Calculated properties

According to CCSD(T)//ωB97X-D3(BJ), the gas-phase ion-pair formation e⁻ + ZrF(NMe2) → ZrF⁻ + NMe2⁺ (rearranged) + e⁻ (remark: not checked against measurements; a ground state's spin is unsure) has a thermodynamic energy threshold E$_{thr}$ at 0 K of 8.70 eV.